Computed values

alpha-cobalt, Y at a substitutional site (Y_Co) by DFT (PBEsol) (remark: the same calculation in RPBE missed its lab check) → P_min, lowest principal value of the elastic dipole tensor Pij (P > 0 for expansion) 17.7 eV, second-largest principal component of the elastic dipole tensor (positive if the defect expands the lattice) 17.7 eV, largest eigenvalue of the defect force-dipole tensor (positive when the defect expands the lattice) 20.8 eV